r2SCAN+rVV10 predicts that the etch step (*Ge)2SiCl2 + Cl2(g) → (*Ge)SiCl3 + *GeCl (Cl2 breaking the Si-Ge back bond; once the site has reacted with 1 Cl2; Ge in place of two of the site's Si neighbours) on silicon (100)-(2×1) with a single chlorine on each dimer atom (1.18 nm² supercell) (remark: includes the strain of a crowded layer) has a bond length of the newly formed Si–Cl bond in the product state of 2.07 Å and a bond length of the newly formed Ge–Cl bond in the product state of 2.26 Å.